Calculated properties

an O vacancy near the interface of amorphous Al2O3 on amorphous SiO2, 1.2 Å into the amorphous Al2O3 from interface 2, at a site bonded to 2 Al
functional: HISS
remark: one site in one model; includes a wider rearrangement of the stack; not converged with the cell's size; a lower structure may be missing; the same calculation in HSE06 missed its lab check
(+2/0) charge transition level above the VBM of amorphous Al$_{2}$O$_{3}$: 3.40 eV